Simulation summary

## intermediate in the gas-phase formation of PtH(CH2CHCH2) and CH2CHCH2SiH2SiH3 from Pt(CH2CHCH2)2 and Si2H6 via ligand exchange, singlet, containing the reactant's Pt–C bond and the product's Pt–H bond but no other reacting bond
ωB97X-D3(BJ) results
r_Pt–C (bond cleaved in the reaction): 2.17 Å
MBO(Pt–C) for the bond broken during the reaction: 1.52
r_Si–H (bond cleaved in the reaction): 2.49 Å
MBO(Si–H) for the bond broken during the reaction: 0.13
Pt–H separation for the bond created by the reaction: 1.58 Å
Mayer bond order of the new Pt–H bond made by the reaction: 0.79